HSE06 run on orthorhombic Ca2H3F [Pmc2_1] finished: atomic volume = 12.4 Å^3/atom
vdW-DF-cx run on monoclinic Mg2Ga2Al3(100) slab [C2/m], slab thickness = 9.5 Å finished: electron work function = 3.78 eV
OFR2 run on tetragonal UOS [P4/nmm] finished: maximum site-projected spin moment = 1.899 μ_B; vs experiment: ordered moment 2 μB (PbFCl type, for U)
WC run on trigonal Sr2Ni3(10-10) slab [P-3m1], slab thickness = 10.5 Å (remark: doubtful: the cells may be in different spin or electronic states, so their differences needn't come from the stated change) finished: N(E) within ~0.2 eV of E_F = 1.161 states/eV per atom
MN15 run on triclinic SrMoN3 [P1], Ta incorporated on the Mo sublattice (site 1 of 2), 1 out of 6 finished: calculated maximum gap around the Fermi energy = 3.107 eV, calculated gap between the highest occupied and lowest unoccupied levels = 3.107 eV, net magnetic moment of the simulation cell (spin only) = 1 μ_B, maximum site-projected spin moment = 0.281 μ_B
LDA run on orthorhombic ordered Sn0.75Ge0.25O2 [C222], neutral Sn monovacancy (site 1 of 2), 36-atom simulation cell, with respect to the elemental phases (remark: doubtful: it includes the strain energy of another functional's geometry) finished: energy of formation = 12.66 eV
rVV10 run on hexagonal ordered MoS0.5Te1.5 [P-6m2], neutral antisite Mo on the Te sublattice (site 1 of 3), 48-atom simulation cell, with respect to the elemental phases (remark: doubtful) finished: energy of formation = 3.58 eV
PBEsol run on cubic Na4HF3 [Pm-3m], Ca incorporated on the Na sublattice (next to 4 F and 2 H), 1 out of 16 (remark: doubtful) finished: net magnetic moment of the simulation cell (spin only) = 0.312 μ_B, maximum site-projected spin moment = 0.006 μ_B
PBEsol+DMFT run on monoclinic PdAgF4(100) slab [C2/m], slab thickness = 7.1 Å finished: maximum dynamically screened moment of a d shell in the paramagnetic state = 1.603 μ_B, max. d-shell μ_inst = 1.727 μ_B
r2SCAN+D3(BJ)-ATM run on Sb2Se2Te [R3m], Si substituting for Se (6-fold site), 1 in 14 finished: ΔE_sub = 2.21 eV
HSEsol run on cubic HfIrCoIn(110) slab [F-43m], slab thickness = 9.0 Å finished: calculated E_gap = 0.00 eV
r2SCAN run on orthorhombic Co2AuSn [Pmmm], neutral Co monovacancy (site 1 of 2), biaxially strained by +1% in the (100) plane (tetragonal {110}), cell of 32 atoms (remark: doubtful: the cells may differ in a second way, such as a distortion that only some of them made, so their differences needn't come from the stated change) finished: N(E) within ~0.4 eV of E_F = 0.485 states/eV per atom, spin polarization near E_F = -35.02 %, net magnetic moment of the simulation cell (spin only) = 24.16 μ_B, maximum site-projected spin moment = 1.755 μ_B
BEEF-vdW run on monoclinic La3Zn8In3 [C2/m], Ga incorporated on the In sublattice (8-fold site), 1 out of 6 finished: N(E) within ~0.4 eV of E_F = 0.557 states/eV per atom
MACE-MPA-0 (machine-learned potential) run on tetragonal YPd5Al2(100) slab [I4/mmm], slab thickness = 8.2 Å finished: E_surf = 1.35 J/m2
r2SCAN run on Au3SnSb2 [I4/mmm] finished: N(E) within ~0.2 eV of E_F = 0.383 states/eV per atom
HSE06 run on tetragonal Cu2CrS4 [I-42m], 2D sheet, 3L finished: valence band maximum below the vacuum level = 5.99 eV
mBEEF run on orthorhombic AuAg5In2 [Pbam], neutral antisite In on the Ag sublattice (site 2 of 3), 32-atom simulation cell finished: N(E) within ~0.4 eV of E_F = 0.283 states/eV per atom
HSE06 run on orthorhombic Mn5Co6Si(001) slab [Immm], slab thickness = 11.9 Å (remark: doubtful) finished: electron work function = 4.27 eV
HSE06+D3(BJ) run on monoclinic HfTiZr2Se2O10 [Cm] (remark: doubtful: it includes the strain energy of another functional's geometry) finished: E_mix (ref. HfZrSeO5 and TiZrSeO5, both Pm) = -6.823 meV per atom
PBEsol+D3(BJ) run on monoclinic BeP2(001) slab [P2_1/c], slab thickness = 6.9 Å finished: electron affinity (EA) = 3.90 eV
TM run on antifluorite Rb2O(110) slab, slab thickness = 19.0 Å finished: electron affinity (EA) = 1.39 eV
HSE06 run on tetragonal Ca4Mg(110) slab [P-42_1c], slab thickness = 5.0 Å finished: calculated E_gap = 0.00 eV
r2SCAN run on cubic Ca6Mg2N [Fm-3m], neutral Ca monovacancy, 36-atom simulation cell finished: N(E) within ~0.4 eV of E_F = 0.756 states/eV per atom
LDA run on orthorhombic ZrP2O7(001) slab [Pnnm], slab thickness = 5.4 Å finished: calculated E_g^dir = 3.515 eV